Calculated properties

| Formula | Space group | System | Theory | Result |
|---|---|---|---|---|
| PdCu₃KO₆ | R3̄m | double counting: following, kelvin: 600 | PBEsol+DMFT at 600 K, paramagnetic | DMFT spectral gap in the paramagnetic state 0.0 eV; mass renormalisation factor within DMFT 2.7; electronic specific heat coefficient γ per formula unit from dynamical mean-field theory 48.0 mJ/(mol K²); largest long-lived local moment along one axis in paramagnetic DMFT 0.5 Bohr magnetons; largest DMFT instantaneous on-site magnetic moment (z component) 0.90 Bohr magnetons |
| BiNa₃O₄ | P2/c | - | r2SCAN meta-GGA | energy required to liberate one O₂ molecule 2.55 eV per molecule; mass of O₂ liberated in step 1 per unit mass of starting material 4.7 % |
| AlMo₂C MAX phase | P6₃/mmc | - | r2SCAN meta-GGA | mean atomic volume 13 Å^3/atom |
| CrSi₂P₂Br₂ | Cm | - | r2SCAN meta-GGA | calculated band gap Eg 0.5 eV |
| Mo₂KO₅ | Cmmm | - | r2SCAN+U | formation energy from the elements -2.0 eV per atom |
| Rh₄InLiO₈ | F4̄3m | - | r2SCAN meta-GGA | total magnetic moment per atom 0.0 μB/atom |
| TaLaBa₂O₆ | I4/m | - | HSE06 hybrid DFT | formation energy from the elements -3.2 eV per atom |
| PNH₃Br₃ | P1̄ | - | r2SCAN+D4 | formation energy from the elements -0.4 eV per atom |
| Os₃Ta | P6₃/mmc | - | DFT (PBE) | modulus of elasticity in shear 126.9 GPa; E 338 GPa |
| Y₂CeO₅ | Cm | - | r2SCAN meta-GGA | D_calc 5.65 g/cm3; decomposition energy ΔEd (compound minus competing phases) 74 meV atom⁻¹; E_coh per atom 7.04 eV per atom |
| MoNbSrBaO₆ | I4̄ | - | r2SCAN+rVV10 | formation energy from the elements -3.0 eV per atom |
| Y3Pt2Sn3 | Cmcm | - | r2SCAN meta-GGA | formation energy from the elements -1.1 eV per atom |